DFT results

Compound & Case & Theory & Remark & NQCC C_Q for ¹⁷O [MHz] \\
\hline
amorphous InGaZnO4 of low density (5.24 g/cm³) & O atom (bonded to 1 In and 2 Zn; 3.01 Å from the defect) at an O vacancy (charge +2; the missing O was bonded to 2 Ga and 1 Zn; nearest metals Ga at 1.8 Å, Ga at 2.0 Å, Zn at 2.3 Å, Zn at 3.0 Å and Zn at 3.7 Å) & HSE06 on r2SCAN geometries & such values missed their lab check; a learned potential made the glass; includes a lasting rearrangement of the glass & 3.97 \\